Simulation summary

When the reaction Mo(C6H6)2* → Mo(cyclo[CCHCHCHCHCH])(C6H6)* + H* on Mo(110) precovered with 1.1 C6H6 per nm² (1.75 nm² cell) is calculated with harmonic transition-state theory on optB88-vdW//rev-vdW-DF2 (remark: the same calculation in rev-vdW-DF2 missed its lab check on clean surfaces' barriers; any barrier to entering the layer is left out; may be too fast, as any rise to the separated fragments isn't counted), the log10 γ (reaction probability per gas-phase collision with the surface, no blocking by the layer, 300 °C) is 0.0.
When the reaction Rh(acac)(cod)* → Rh(acac)* + cod* on Rh(111) precovered with 10.2 Si per nm² (1.57 nm² cell, acac: acetylacetonate, cod: 1,5-cyclooctadiene) is calculated with harmonic transition-state theory on r²SCAN+rVV10//rev-vdW-DF2 (remark: the same calculation in rev-vdW-DF2 missed its lab check on clean surfaces' barriers; the barrier may be far too high, as the path may not begin at the reactant's lowest pose; the surface itself rearranges; only an estimate, as no saddle converged; the slab's lower magnetic state isn't used; may be too fast, as any rise to the separated fragments isn't counted), the log10 of the reaction probability per incident gas molecule at 300 °C is 0.0.
When the reaction N2H4* → 2 NH2* on Ru(0001) precovered with 1.3 PhEt per nm² (1.59 nm² cell, PhEt: ethylbenzene) is calculated with harmonic transition-state theory on optB88-vdW//rev-vdW-DF2 (remark: the same calculation in rev-vdW-DF2 missed its lab check on clean surfaces' barriers; any barrier to entering the layer is left out), the log10 γ (reaction probability per gas-phase collision with the surface, no blocking by the layer, 300 °C) is 0.0.